DFT results

Compound	Case	Method	Remark	Passivation reaction energy (negative if exothermic) exchanging atoms with N2 molecules and Si (Fermi level at mid-gap of Si) [eV]
N_Si at a Si dangling-bond site backed by three Si atoms near the Si(001)/HfO₂ interface	at a depth of 0.6 Å in Si, measured from interface 1 between its upper (001) face and HfO₂	r²SCAN	one site in one model; not checked against measurements	-0.79
SiO₂ layer on Si(001) (model no. 3)	Si dangling bond (backed by three Si, a centre of the Pb family) with N in place of the Si near the interface, Si side of interface 1, d = 0.9 Å	r²SCAN	one site in one model; not checked against measurements	-1.94